Computed values

When an isolated pair of neutral Zr and Xe atoms (lowest electronic state found, spin-unrestricted) is calculated with scalar-relativistic MP2 (remark: unlike r2SCAN's), the difference between the numbers of majority- and minority-spin electrons at 1.6 Å is 2, the difference between the numbers of majority- and minority-spin electrons at 2.2 Å is 2, the difference between the numbers of majority- and minority-spin electrons at 2.4 Å is 2, the difference between the numbers of majority- and minority-spin electrons at 2.6 Å is 2, the difference between the numbers of majority- and minority-spin electrons at 2.8 Å is 2 and the difference between the numbers of majority- and minority-spin electrons at 3 Å is 2. We ran LAK on r²SCAN geometries on an O atom (bonded to 2 In and 1 Zn; 3.03 Å from the defect) at interstitial H (charge -1; as H on metal; nearest metals Zn at 1.7 Å, Zn at 1.7 Å, In at 2.6 Å, Ga at 3.3 Å and Zn at 3.3 Å) in amorphous InGaZnO4 (remark: such values missed their lab check; a learned potential made the glass; usually not the lowest form at this charge) and found that its C_Q(¹⁷O) is 4.87 MHz. When an unsupported (-111) nanosheet comprising 6 cationic layers of m-HfO₂ (P21/c) (2 Hf of the second cation layer replaced by Nd, with 1 O vacancy, per 44 Å² cell, no adsorbates) is calculated with r²SCAN on r²SCAN+rVV10 geometries (remark: not checked against measurements), the solution energy (taking up hexagonal Nd2O3 and giving off monoclinic HfO2) is 0.655 eV per Nd and the doping-induced shift of the dopant-side vacuum level relative to the far-side vacuum level is 0.08 eV. When tetrakis(dimethylamido)hafnium adsorbed on a full inhibitor layer of methanesulfonic acid (bound by MeSO3H → CH3SO3* + ½ H2; 5.7 per nm²), less one molecule per cell, on clean (0001) surface of ruthenium (10 Pa gas pressure, 1.57 nm² cell) is calculated with transition-state theory on rev-vdW-DF2//r²SCAN+rVV10 (remark: not checked against measurements; the inhibitors move aside, over an unknown barrier; with estimated vibrations), the lg θeq for molecular adsorption at 250 °C, with no reactions considered is -7.7. When the complex formed by a Ni interstitial and a substitutional Al impurity in Si (charge state 0, total spin 1/2, point group approx. Cs) is calculated with HSE06, the total spin-up minus spin-down population of the Al atoms is 0.10 electrons, the total spin-up minus spin-down population of the Ni atoms is 0.47 electrons and the total spin-up minus spin-down population of the Si atoms is 0.43 electrons. When an O atom (bonded to 1 Ga and 2 Zn; 2.44 Å from the defect) at interstitial H (charge -1; as a hydroxyl; nearest metals Zn at 2.4 Å, Zn at 2.4 Å, Ga at 2.5 Å, Zn at 2.6 Å and Ga at 2.8 Å) in In-Ga-Zn oxide (amorphous, 4:2:3 metal atomic ratio) is calculated with r2SCAN (remark: such values missed their lab check; a learned potential made the glass; it may ionize in a larger cell; metals trap two of the electrons, and in HSE06 such forms are almost never as stable as charge +1; the sign means little, as η is near 1), the C_Q(¹⁷O) is -4.40 MHz and the EFG tensor asymmetry is 0.95. When an O atom (bonded to 3 In and 1 Zn at 2.06 to 2.48 Å) in In-Ga-Zn oxide (amorphous, 4:1:1 metal atomic ratio) (melt-quench model no. 4, without defects) is calculated with r²SCAN with semicore states (remark: such values missed their lab check; a learned potential made the glass), the C_Q(¹⁷O) is 4.10 MHz. When Ti_5 cluster adsorbed on a freestanding MoS₂ monolayer with a top-side S vacancy concentration of 1/16 (no reaction with the surface) is calculated with PBEsol (remark: the same calculation in r2SCAN+rVV10 missed its lab check; rests on an intact structure that is metastable against reacting with the surface; the flat form isn't level), the energy of the heaped or upright form less the flat-lying form is 1.05 eV. We ran HSE06 on r²SCAN geometries on an O atom (of a hydroxyl; neighbours Zn at 2.07 Å (which has 4 O), Zn at 2.11 Å (4 O), In at 2.23 Å (5 O); H at 0.992 Å; 0.99 Å from the defect) at interstitial H (charge -1; as a hydroxyl; nearest metals Zn at 2.1 Å, In at 2.4 Å, Zn at 2.5 Å, Zn at 2.6 Å and Zn at 2.9 Å) in amorphous In-Ga-Zn oxide (In:Ga:Zn = 5:1:6) (remark: such values missed their lab check; a learned potential made the glass; the structure isn't a minimum in HSE06; it may ionize in a larger cell; metals trap two of the electrons, and in HSE06 such forms are almost never as stable as charge +1; includes a lasting rearrangement of the glass) and found that its C_Q(¹⁷O) is -4.26 MHz and its EFG tensor asymmetry is 0.44. We ran PBEsol on zinc blende AlN with Ca on 4.17% of the cation sites and Ta on 2.08% of the cation sites (stress-free, one quasi-random Al45Ca2TaN48 cell) (remark: not checked against measurements) and found that its E − Ewz is 63.0 meV per formula unit. When Mg-doped polar orthorhombic Hf₀.₅Zr₀.₅O₂ (Pca2₁) with Mg on 3.12% of cation sites and charge-compensating vacancies on 1.56% of O sites ((111) film, biaxial strain ε = +3%, one quasi-random cation arrangement in a Zr₁₆Hf₁₅MgO₆₃ cell) is calculated with r²SCAN+rVV10, the V per cation is 34.62 Å³, the mean anion polar displacement (fluorite reference) is 0.230 Å and the average biaxial film stress σf (compressive negative) is 8.8 GPa. We ran r2SCAN on O-site F in anatase O₂Ti in I4₁/amd, #141 (charge +1, atom: Ti with 5 O at 1.87 to 1.94 Å and 1 F at 2.20 Å, 2.2 Å from the defect) and found that its ground-state partial charge on titanium from Bader analysis is 2.32 e and its defect-induced change in the Bader charge on titanium is -0.01 e. We ran r²SCAN+SOC + Boltzmann transport with a constant mean free path on tetragonal B₂BaRh₂ in I4/mmm, #139 (DFT-r2SCAN optimised crystal structure) (remark: the same calculation in r2SCAN missed its lab check; the mean Hall coefficient's sign depends on the scattering that is assumed) and found that its low-field Hall coefficient R0 for H ∥ a at T = 295 K is -6.23 ×10⁻¹⁰ m³/C, its ordinary weak-field Hall coefficient at 295 K with the field along the c axis (negative for electron-like carriers) is 18.4 ×10⁻¹⁰ m³/C and its ordinary Hall coefficient R0 in the weak-field limit at 295 K, averaged over directions (negative for electron-like carriers) is 1.98 ×10⁻¹⁰ m³/C. We ran r²SCAN-D4//ωB97X-D3(BJ) on dissociative electron attachment to gas-phase MoH(CO)₅ yielding Mo(CO)₅⁻ + H (remark: not checked against measurements) and found that its 0 K thermochemical threshold energy is -0.64 eV. We ran PBE0-D3(BJ)//ωB97X-D3(BJ) on O-atom loss on electron ionization of gaseous SiOCl(OH) (products: SiCl(OH)⁺ + O + 2 e⁻) (remark: not checked against measurements) and found that its 0 K thermochemical threshold energy is 14.68 eV. We ran scalar-relativistic CCSD(T) on an isolated pair of neutral Se and Zr atoms (lowest electronic state found, relative to the separate atoms) (remark: not checked against measurements) and found that its interaction energy at a separation of 0.9 Å is 258.4 eV, its interaction energy at a separation of 1 Å is 169.9 eV, its interaction energy at a separation of 1.1 Å is 112.3 eV, its interaction energy at a separation of 1.3 Å is 48.62 eV, its interaction energy at a separation of 1.4 Å is 31.67 eV and its interaction energy at a separation of 1.5 Å is 19.17 eV. We ran ωB97X-D3(BJ) on the exchange reaction WCl₆(g) + Al(CH₃)₃(g) → W(CH₃)Cl₅(g) + Al(CH₃)₂Cl(g) and found that its ΔS of reaction at 1 bar and 298 K is 27.3 J/(mol K) and its zero-point energy correction to the reaction enthalpy is 5.5 kJ/mol. When the reaction HfCl4 → HfCl3* + Cl* on pristine C54-TiSi₂(001) (10 Pa gas pressure, 1.57 nm² cell) is calculated with transition-state theory on rev-vdW-DF2//r²SCAN+rVV10 (remark: this method missed its lab check on sticking probabilities; an unconfirmed saddle; other bonds change too; the product can fall back, so it assumes a further step that takes 1 s; the product is barely a minimum; the saddle may be that of another motion; the slab has a lower form; with estimated vibrations), the log10 of the net rate per site in s⁻¹ at 150 °C, ignoring competing reactions is -0.4, the log10 of the net rate per site in s⁻¹ at 250 °C, ignoring competing reactions is -0.3, the log10 of the net rate per site in s⁻¹ at 350 °C, ignoring competing reactions is -0.1 and the log10 of the net rate per site in s⁻¹ at 450 °C, ignoring competing reactions is -0.1. When rock salt AlN with Mg on 8.33% of the cation sites and O on 8.33% of the anion sites (stress-free, one quasi-random Al44Mg4N44O4 cell) is calculated with r²SCAN+rVV10, the ECN(Al) is 6.0, the average bond distance of Al to its bonded neighbors is 2.018 Å, the ECN(Mg) is 6.0, the average bond distance of Mg to its bonded neighbors is 2.092 Å, the ECN(N) is 6.0 and the average bond distance of N to its bonded neighbors is 2.019 Å. We ran ωB97X-D3(BJ) on gaseous MoH (name: molybdenum monohydride) and found that its Hirshfeld partial charge on molybdenum is 0.18 e, its Hirshfeld partial charge on hydrogen is -0.18 e, its Mo Hirshfeld spin population is 4.99 and its H Hirshfeld spin population is 0.01. We ran r²SCAN+rVV10 on SiMe4 adsorbed on bare α-quartz SiO2(0001), closed by siloxane bridges (adsorbed without dissociation, 0.70/nm²) (remark: not checked against measurements) and found that its E_slab+ads − E_slab − E_ads,free is -0.29 eV. When B-site Co in hexagonal B₂Zr in P6/mmm, #191 (rich limits from the elemental reference phases or the onset of spontaneous vacancy formation, neglecting secondary compound phases) is calculated with PBEsol on r²SCAN geometries (remark: not checked against measurements; may not be converged with the cell's size), the Co impurity formation energy in the Zr-rich limit, referenced to bulk Co is 1.25 eV and the Co impurity formation energy in the B-rich limit, referenced to bulk Co is 2.87 eV. We ran LDA on tetragonal (P42/nmc) ZrO₂ doped with Si on 3.12% of the cation sites, plus uncompensated vacancies on 3.12% of the O sites (zero stress, one Zr₃₁SiO₆₂ special quasirandom structure (SQS)) (remark: the same calculation in r2SCAN+rVV10 missed its lab check) and found that its energy referenced to the polar Pca21 structure is -22.2 meV per formula unit. When Sb-doped Si (Fd-3m, 3.9×10²⁰ cm⁻³, 0.781 at.% substitutional Sb) (neutral dopants arranged periodically, fixed undoped r2SCAN cell, without spin-orbit interaction) is calculated with TASK on r²SCAN geometries (remark: not checked against measurements), the free-electron-to-donor ratio n/ND is 1.